Calculated properties

Within transition-state theory on optB88-vdW//r2SCAN+rVV10, the reaction [C11H19O2]* + HfCp(NMe2)3 → NMe2* + [C11H19O2]Hf(C5H5)(NMe2)2* (HfCp(NMe2)3 = (cyclopentadienyl)tris(dimethylamido)hafnium) at a full inhibitor layer of 2,2,6,6-tetramethyl-3,5-heptanedione (enol) (bound by Hthd + OH* → C11H19O2* + H2O; 1.7 per nm²), less one molecule per cell, on OH-terminated amorphous HfO₂ (6.7 OH nm⁻²) (1.19 nm² slab cell, gas phase at 10 Pa) (remark: not checked against measurements; a product has no bond to the surface, and might desorb; from a constrained structure, not a true saddle; one patch of a glass that a learned potential made; with estimated vibrations) is found to have a log10(net TOF / s⁻¹) at 150 °C, without competing reactions of -21.0, a log10(net TOF / s⁻¹) at 250 °C, without competing reactions of -17.1 and a log10(net TOF / s⁻¹) at 350 °C, without competing reactions of -15.0. Within transition-state theory on rev-vdW-DF2//r2SCAN+rVV10, the reaction O-H* + Ta(NMe2)5 → O-Ta(NMe2)4* + HNMe2 (Ta(NMe2)5 = pentakis(dimethylamido)tantalum) on OH-terminated amorphous SiO₂ (4.1 OH nm⁻²) (1.45 nm² slab cell, gas phase at 10 Pa) (remark: this method missed its lab check on sticking probabilities; a lower path may exist; one patch of a glass that a learned potential made; the slab has a lower form) is found to have a log10(net TOF / s⁻¹) at 150 °C, without competing reactions of 4.1, a log10(net TOF / s⁻¹) at 250 °C, without competing reactions of 4.1, a log10(net TOF / s⁻¹) at 350 °C, without competing reactions of 4.0 and a log10(net TOF / s⁻¹) at 450 °C, without competing reactions of 3.9. The reaction N-H* + MoO2Br2 → N-MoO2Br* + HBr at a full inhibitor layer of acetylacetone (enol) (bound by Hacac + NH2* → C5H7O2* + NH3; 3.4 per nm²) on a-Si₃N₄ surface bearing 4.3 NH₂ groups and 4.3 NH groups per nm² (1.16 nm² slab cell, gas phase at 10 Pa) was studied in transition-state theory on optB88-vdW//r2SCAN+rVV10 (remark: not checked against measurements; a higher saddle may lie on the way; an unconfirmed saddle; its edge-sharing tetrahedra may be unusually reactive; one patch of a glass that a learned potential made; other bonds change too; the separated products may be too high; the slab has a lower form; with estimated vibrations), where its log10(net TOF / s⁻¹) at 250 °C, without competing reactions equals -13.9, its log10(net TOF / s⁻¹) at 400 °C, without competing reactions equals -10.9 and its log10(net TOF / s⁻¹) at 550 °C, without competing reactions equals -8.9. Within transition-state theory on optB88-vdW//r2SCAN+rVV10, the reaction [C2H5O]* + Hf(OtBu)4 → OtBu* + [C2H5O]Hf(OtBu)3 (Hf(OtBu)4 = tetrakis(tert-butoxo)hafnium) at a full inhibitor layer of ethanol (bound by EtOH → C2H5O* + ½ H2; 6.7 per nm²), less one molecule per cell, on clean W(110) (1.48 nm² slab cell, gas phase at 10 Pa) (remark: not checked against measurements; from a constrained structure, not a true saddle; the final products' energy is unknown; the reference layer relaxed to a lower form; with estimated vibrations) is found to have a log10(net TOF / s⁻¹) at 150 °C, without competing reactions of -49.0, a log10(net TOF / s⁻¹) at 250 °C, without competing reactions of -41.0 and a log10(net TOF / s⁻¹) at 350 °C, without competing reactions of -35.6. The reaction [C5H14NSi]* + HfCl4 → Cl* + [C5H14NSi]HfCl3* at a full inhibitor layer of (dimethylamino)trimethylsilane (bound by SiMe3(NMe2) → SiC5H14N* + ½ H2; 2.0 per nm²) on bare Co(0001) (1.47 nm² cell, gas at 10 Pa) was studied in transition-state theory on rev-vdW-DF2//r2SCAN+rVV10 (remark: not checked against measurements; from a constrained structure, not a true saddle; the rate leaves out the wait in a deeper state, so may be far too fast; the top may be a constrained point on the way into the layer; with estimated vibrations), where its log10(net TOF / s⁻¹) at 150 °C, without competing reactions equals 3.4, its log10(net TOF / s⁻¹) at 250 °C, without competing reactions equals 2.7 and its log10(net TOF / s⁻¹) at 350 °C, without competing reactions equals 0.8. Within transition-state theory on optB88-vdW//r2SCAN+rVV10, the reaction [C6H17N2Si]* + Ta(NMe2)5 → NMe2* + [C6H17N2Si]Ta(NMe2)4* (Ta(NMe2)5 = pentakis(dimethylamido)tantalum) at a full inhibitor layer of bis(dimethylamino)dimethylsilane (bound by SiMe2(NMe2)2 → SiC6H17N2* + ½ H2; 1.9 per nm²), less one molecule per cell, on clean Ru(0001) (1.57 nm² slab cell, gas phase at 10 Pa) (remark: not checked against measurements; a structure isn't fully relaxed; from a constrained structure, not a true saddle; the final products' energy is unknown; with estimated vibrations) is found to have a log10(net TOF / s⁻¹) at 150 °C, without competing reactions of -27.5, a log10(net TOF / s⁻¹) at 250 °C, without competing reactions of -23.3 and a log10(net TOF / s⁻¹) at 350 °C, without competing reactions of -20.6. The reaction O-H* + HfCl4 → O-HfCl3* + HCl at a full inhibitor layer of butanethiol (bound by BuSH + OH* → C4H9S* + H2O; 5.2 per nm²), less one molecule per cell, on OH-terminated amorphous InGaZnO₄ (6.9 OH nm⁻²) (1.16 nm² slab cell, gas phase at 10 Pa) was studied in transition-state theory on rev-vdW-DF2//r2SCAN+rVV10 (remark: not checked against measurements; from a constrained structure, not a true saddle; one patch of a glass that a learned potential made; the separated products may be too high; the slab has a lower form; the true top may be higher; with estimated vibrations), where its log10(net TOF / s⁻¹) at 150 °C, without competing reactions equals -1.8, its log10(net TOF / s⁻¹) at 250 °C, without competing reactions equals -1.8 and its log10(net TOF / s⁻¹) at 350 °C, without competing reactions equals -1.9. The reaction [C4H9O3P]H* + MoCl5 → [C4H9O3P]MoCl4* + HCl at a full inhibitor layer of butylphosphonic acid (bound by BuPO3H2 + OH* → PC4H10O3* + H2O; 1.4 per nm²) on amorphous WO₃ with 4.1 × 10¹⁴ OH/cm² (model of W native oxide) (1.46 nm² slab cell, gas phase at 10 Pa) was studied in transition-state theory on optB88-vdW//r2SCAN+rVV10 (remark: not checked against measurements; a chelated product may be lower; no saddle was found; one patch of a glass that a learned potential made; the products lie above the transition state; with estimated vibrations), where its log10(net TOF / s⁻¹) at 250 °C, without competing reactions equals -0.1, its log10(net TOF / s⁻¹) at 400 °C, without competing reactions equals 0.4 and its log10(net TOF / s⁻¹) at 550 °C, without competing reactions equals 0.8.